First-principles data

Within RPBE//rev-vdW-DF2, the reaction CCHOH* + O* → CCHO* + OH* on Ru(0001) (remark: not checked against measurements) is found to have a reaction energy (each species adsorbed separately) of 0.71 eV.
Within rev-vdW-DF2, the reaction MoH2Cp2* + H* → MoHCp2* + H2* on Mo(110) (remark: this method puts whole depositions too far uphill) is found to have a reaction energy (each species adsorbed separately) of -0.83 eV.